Calculated properties

With HSE, we obtain for a complex of Si on the C site and a vacancy on the C sublattice in 4H-CSi (4H polytype, charge -1, spin 1/2, on the quasi-cubic site of C and the quasi-cubic site of C, about C1 symmetry, nucleus: Si with 4 C at 1.87 to 1.89 Å, 3.17 Å from the atom with the most spin) an atomic spin population (Voronoi partitioning) of 0.005 electrons, an atomic s spin population ρs (PAW sphere) of 0.002 electrons and a l = 1 component of the spin population in the atom's PAW sphere of 0.001 electrons.

With r²SCAN ΔSCF, we obtain for an O atom (bonded to 3 Hf at 2.03 to 2.16 Å; 2.2 Å from the defect's centre; 4.1 Å into the amorphous HfO2 from the electrode's outer plane) at an O vacancy (4.2 Å into the amorphous HfO2 from the electrode's outer plane) in a stack of TiN(001)/a-HfO2/TiN(001) stack with 5.2 extra O atoms per nm² (remark: atoms' shifts narrowly missed their lab check; one small model of the interface; the stack has a lower, rebuilt form; includes a wider rearrangement of the stack; the shift's zero is unsure by a few tenths of an eV) a ΔBE(O 1s) vs. the defect-free a-HfO2 average at 3–5.5 Å from the metal of 0.52 eV.

Calculations on w-ZnO with Na at 4.17% of the metal sites and charge-balancing vacancies at 2.08% of the O sites (unstressed, disorder represented by a single Zn46Na2O47 quasirandom cell) with GGA-PBEsol (remark: not checked against measurements) yield a κ⊥ (static, perpendicular to c, fixed strain) of 9.82 and a static dielectric tensor component ε33 at fixed strain of 10.77.

With optB88-vdW on rev-vdW-DF2 geometries, we obtain for an ordered monolayer of the thiol C12H26S (R-SH → RS* + ½ H2, R = dodecyl) on bare Ru(0001) surface (coverage 5.29 molecules nm⁻², 1 per surface cell) (remark: not checked against measurements) a reaction energy per molecule relative to the uncoated surface and gas-phase molecules (negative = favorable) of -3.32 eV.